DFT results

r²SCAN run on AcCsSe2 in P63/mmc, no. 194, biaxially strained by +0.8% in the (11-20) plane finished: volume = 39.3 Å³ per atom
HSE06 run on Al2SSeTe in Cm, no. 8, constrained to the Ga2SSeTe lattice finished: computed band gap = 2.13 eV
PBEsol run on AgNi2Cr in P4/mmm, no. 123 finished: density of states within about 0.2 eV of the Fermi level = 0.875 states/eV per atom, mean Fermi velocity = 3.359 10⁵ m/s
r²SCAN run on LiY2O3H in Immm finished: volume = 10.3 Å³ per atom
HSE06+D3(BJ) run on PtSe2 (platinum(IV) selenide) in R-3m, no. 166, at p = 0.5 GPa finished: computed smallest direct gap = 1.190 eV
PBEsol run on ZnCd3STe3 in Cm finished: longitudinal speed of sound in a polycrystal = 3.522 km/s, transverse speed of sound in a polycrystal = 1.730 km/s, elastic Debye temperature = 186.3 K
SevenNet-l3i5 (machine-learned potential) run on Sr2CdO3 in Imm2, +2.4% biaxial strain in the (001) plane, other dimensions held finished: lowest optical phonon at the zone centre (negative if imaginary) = 88.16 cm⁻¹
HSE06 run on CoNb4 in I4/m, no. 87 finished: computed band gap = 0.00 eV